Simulation summary

Compound  Space group  Case  Theory  Result
NbTi3O8  C222  -  PBE  formation energy -2.95 eV per atom
BiScAl2O6  I-42m  at 16 GPa  LDA  electron effective mass 0.27 electron masses